AlNi2Cu3 (space group P6/mmm)
functional: WC
density of states within about 0.2 eV of the Fermi energy: 0.476 states/eV per atom